Simulation summary

At the HSE level, the (100) face of Al1 Pb2 Ti5 [I4/mcm, No. 140] (slab thickness = 10.6 Å) shows an electronic DOS in a window of about ±0.2 eV centered on the Fermi energy of 0.790 states/eV per atom. At the HSE level, the (100) surface of CaRuNiGa2 [I-4m2] (6.2 Å film) shows an electronic DOS in a window of about ±0.2 eV centered on the Fermi energy of 0.218 states/eV per atom.